First-principles data

Ru₅Rh intermetallic (space group No. 164) (+1.2% biaxial strain in the (0001) plane) was studied in DFT-PBEsol, where its density of states N(E) averaged over approximately EF ± 0.4 eV equals 0.948 states/eV per atom.

WMo5N6 (space group P-3m1) (+2.25% shear strain between [0001] and [11-20]) was studied in DFT-PBE, where its density of states N(E) averaged over approximately EF ± 0.4 eV equals 0.486 states/eV per atom, its E_strained − E_unstrained equals 4.306 meV per atom and its shear stress equals 5.990 GPa.